r2SCAN molecular dynamics run on initially bare TiN(100) with 11.2 O_N substitutions per nm², recoil ejection of TiO from the surface, TiO incl. shared ligands, outward surface-normal recoil of 7.328 eV (one trajectory), 4 Ti-O, 3 O-Ti surface bonds, Ti 0.88 Å below the top atom, 0.71 nm² cell, 0 K finished: increase in potential energy at t = 12.82 fs = 1.41 eV, increase in potential energy at t = 25.28 fs = 2.68 eV, increase in potential energy at t = 41.71 fs = 4.13 eV, increase in potential energy at t = 63.97 fs = 4.75 eV, increase in potential energy at t = 111.15 fs = 5.14 eV, increase in potential energy at t = 167.29 fs = 5.18 eV
rev-vdW-DF2 run on the reaction HCOOH* → CHOH* + O* on Ru(10-15) precovered with 2.4 Me-amd per nm², 1.69 nm² cell, Me-amd: N,N'-dimethylacetamidinate (remark: not checked against measurements) finished: energy change of the surface reaction, each species adsorbed on its own = -0.76 eV